DFT results

According to DFT-PBEsol, HfTiMoN3 (hafnium titanium molybdenum nitride) (P3m1) ((11-20) biaxial strain, ε = -3%) has an ε⊥ (normal to the (11-20) plane) of 3.357 %.
According to DFT-PBEsol, LiNbO2 (P63/mmc) (-1% biaxial strain in the (11-20) plane) has an ε⊥ (normal to the (11-20) plane) of 0.379 %.
According to DFT-PBEsol, wurtzite MgO (P63mc) ((11-20) biaxial strain, ε = +2%) has an ε⊥ (normal to the (11-20) plane) of -1.908 %.
According to DFT-PBEsol, wurtzite MgTe (P63mc) (-1% biaxial strain in the (11-20) plane) has an ε⊥ (normal to the (11-20) plane) of 1.132 %.
At the DFT-PBE level, ordered Ge2.5Si0.5N4 (R-3m) ((11-20) biaxial strain, ε = +1.5%) shows an ε⊥ (normal to the (11-20) plane) of -0.548 %.
According to DFT-PBEsol, PtNiAl3 (P3m1) (-1% biaxial strain in the (11-20) plane) has an ε⊥ (normal to the (11-20) plane) of 0.761 %.
According to DFT-r2SCAN, SnGe3 (P3m1) (+1% biaxial strain in the (11-20) plane) has an ε⊥ (normal to the (11-20) plane) of -0.467 %.
At the DFT-PBE level, Cu3TeS3Cl (R3m) ((11-20) biaxial strain, ε = -0.5%) shows an ε⊥ (normal to the (11-20) plane) of 0.418 %.
At the DFT-PBEsol level, MnSe (manganese selenide) (P63/mmc) ((11-20) biaxial strain, ε = +3.6%) (remark: not the ground state) shows an ε⊥ (normal to the (11-20) plane) of -2.473 %.
At the DFT-PBEsol level, Zn5CdSeTe5 (P3m1) ((11-20) biaxial strain, ε = +1.6%) shows an ε⊥ (normal to the (11-20) plane) of -1.228 %.
At the DFT-PBEsol level, Co2PtNi2 (R3m) (+1.2% biaxial strain in the (11-20) plane) shows an ε⊥ (normal to the (11-20) plane) of -0.734 %.
According to rev-vdW-DF2, rhombohedral Pb3P2O8 ((11-20) biaxial strain, ε = +2%) has an ε⊥ (normal to the (11-20) plane) of -1.915 %.